otherwise H-covered diamond(001)-2×1, reaction Cl* → Cl(g) (desorption of a radical) at a surface C atom, a neighbouring C bears H, 1.01 nm² cell by RPBE//r²SCAN+rVV10 (remark: not checked against measurements) => reaction energy for desorption 3.40 eV